{"formula": "As-doped Cu Σ5 (310)[001] symmetric tilt grain boundary (fcc)", "case": "substituting for Cu 1.1 Å from the boundary plane, one solute atom per 0.81 nm²", "xc": "r2SCAN", "remark": "this method missed its lab check", "segregation energy from a substitutional site in bulk Cu (negative if bound) [eV]": -0.65}